{"formula": "Al2TiV2O10", "sg": "No. 2", "xc": "r2SCAN+U", "K_0 [GPa]": 100}
{"formula": "NaPb2Zn2V3O12", "sg": "No. 142", "case": "temperature: 300", "xc": "Boltzmann equation in r2SCAN+U", "average frequency-normalised phonon broadening at room temperature at the r2SCAN+U level [%]": 6.4, "off-diagonal share of the phonon thermal conductivity at room temperature (Hubbard-corrected r2SCAN) [%]": 64}
{"formula": "Ta3Al3C", "sg": "No. 227", "xc": "r²SCAN", "volume [Å³ per atom]": 14.4}
{"formula": "CsSnBi(110) surface", "sg": "No. 115", "xc": "r²SCAN", "specific surface energy [J/m2]": 0.16}
{"formula": "GaAsO4", "sg": "No. 14", "xc": "r²SCAN", "net magnetization [μ_B/atom]": 0.00}
{"formula": "Mg3WO6", "sg": "R3", "case": "temperature: 300", "xc": "Boltzmann equation in PET-MAD, on a structure that the potential relaxed and DFT didn't", "average lattice thermal conductivity at room temperature from the Boltzmann transport equation with a machine-learned potential [W/m·K]": 6.59, "κ_L along the highest-κ_L direction (BTE, MLIP, 300 K) [W/m·K]": 6.72, "smallest principal value of the MLIP-based BTE lattice thermal conductivity tensor at room temperature [W/m·K]": 6.53, "κ_L,max/κ_L,min at room temperature (MLIP, BTE)": 1.03, "average lattice thermal conductivity without isotope scattering at room temperature from the Boltzmann transport equation with a machine-learned interatomic potential [W/m·K]": 6.65, "mode-averaged relative phonon linewidth ⟨Γ/ω⟩ (MLFF + BTE, 300 K) [%]": 1.74}
{"formula": "Sc2Sb3Te(101) surface", "sg": "No. 99", "xc": "r²SCAN", "specific surface energy [J/m2]": 0.46}
{"formula": "hexagonal ZrO", "sg": "No. 189", "xc": "r²SCAN", "E_form [eV atom⁻¹]": -2.90}
{"formula": "ottemannite Sn2S3", "sg": "No. 62", "xc": "Boltzmann equation in r2SCAN+rVV10", "Wigner coherence term as a fraction of the total lattice thermal conductivity at room temperature (r2SCAN, Boltzmann transport) [%]": 7.92, "mean fractional phonon linewidth at room temperature from r²SCAN Boltzmann transport calculations [%]": 2.37, "average lattice thermal conductivity at room temperature (r2SCAN+rVV10) [W/m·K]": 2.05}
{"formula": "PtSnO4", "sg": "Pnma", "xc": "r²SCAN", "volume [Å³ per atom]": 13.1}
{"formula": "Cu2ZnGeTe4", "sg": "No. 7", "case": "temperature: 300", "xc": "derived from AMSET without the carriers' screening of phonons (r2SCAN's bands fitted to HSE06's, with spin-orbit coupling), and from the phonons' Boltzmann equation (r2SCAN)", "p-type zT_max at 600 K with κ_lat extrapolated from 300 K": 0.44}
{"formula": "KFePtO4", "sg": "P2/m", "xc": "r2SCAN+U", "G-modulus [GPa]": 41, "elastic modulus (E) [GPa]": 105}